Calculations on a neutral vacancy on the I sublattice in rocksalt lithium iodide (q = 0, unpaired electrons: 1) with RPA+ on HSE06's orbitals (remark: this method missed its lab check) yield a formation energy (against half a free I2 molecule) of 4.21 eV.

With RPA+ on r2SCAN's orbitals, we obtain for a neutral O vacancy in Sc2O3 (bixbyite, charge 0) (remark: this method missed its lab check) a formation energy (against half a free O2 molecule) of 7.03 eV.

Calculations on a neutral vacancy on the O sublattice in rocksalt magnesium oxide (q = 0) with r2SCAN (remark: this method missed its lab check) yield a formation energy (against half a free O2 molecule) of 7.40 eV.

Calculations on a neutral vacancy on the O sublattice (on the site with bonds of Ga 1.83, Ga 1.94, Ga 1.94 Å) in β-gallium(III) oxide (q = 0) with HSE06 (remark: this method missed its lab check) yield a formation energy (against half a free O2 molecule) of 4.70 eV.

With CCSD(T) embedded in RPA+, we obtain for a neutral vacancy on the F sublattice in rhombohedral yttrium oxyfluoride (q = 0, unpaired electrons: 1) (remark: not checked against measurements) a formation energy (against half a free F2 molecule) of 7.03 eV.

Calculations on a neutral vacancy on the O sublattice in fluorite-type thoria (q = 0) with RPA+ on HSE06's orbitals (remark: this method missed its lab check) yield a formation energy (against half a free O2 molecule) of 7.24 eV.

Calculations on a neutral vacancy on the O sublattice in rocksalt quicklime (q = 0) with RPA+ on r2SCAN's orbitals (remark: this method missed its lab check) yield a formation energy (against half a free O2 molecule) of 7.22 eV.

Calculations on a neutral O vacancy (on the site with bonds of Al 1.75, Al 1.75, Al 1.87 Å) in Al2O3 (θ-phase, charge 0) with RPA+ on HSE06's orbitals (remark: this method missed its lab check) yield a formation energy (against half a free O2 molecule) of 6.80 eV.

Calculations on a Schottky pair in CsCl-type cesium bromide with RPA+ on HSE06's orbitals (remark: not checked against measurements) yield a formation energy (far apart and fully charged) of 1.47 eV.

With RPA+ on HSE06's orbitals, we obtain for a Schottky pair in rocksalt barium sulfide (remark: not checked against measurements) a formation energy (far apart and fully charged) of 5.13 eV.

Calculations on a neutral vacancy on the Cl sublattice in CsCl-type cesium chloride (q = 0, unpaired electrons: 1) with r2SCAN (remark: this method missed its lab check) yield a formation energy (against half a free Cl2 molecule) of 4.87 eV.

Calculations on a neutral vacancy on the Br sublattice in rocksalt lithium bromide (q = 0, unpaired electrons: 1) with HSE06 (remark: this method missed its lab check) yield a formation energy (against half a free Br2 molecule) of 4.30 eV.